DFT results

crystal	system	theory	remark	result
RuCp2 adsorbed on θ-TaN(0001), with a full layer of NH in the places of the next N	1.12 intact molecules per nm²	r2SCAN+rVV10	not checked against measurements; an idealized termination	adsorption energy E_ads (negative = exothermic) -0.64 eV
HCl adsorbate on α-quartz SiO₂(0001) with 9.7 F atoms nm⁻²	0.70 intact molecules per nm²	r2SCAN+rVV10	not checked against measurements	adsorption energy E_ads (negative = exothermic) -0.22 eV
CH₄ on Ru(0001) with 6.9 preadsorbed CH₃ per nm²	1.02 nm² surface supercell	rev-vdW-DF2	this method missed its lab check on clean surfaces	E_ads (negative if bound) -0.16 eV; coverage-induced change in adsorption energy from the clean surface (positive if weaker) -0.03 eV
PhMe adsorbed on Mo(110)	-	r2SCAN+rVV10//rev-vdW-DF2	the same calculation in rev-vdW-DF2 missed its lab check	E_ads (negative if bound) -2.87 eV; formation energy referenced to gas-phase CH₄ and H₂ 4.99 eV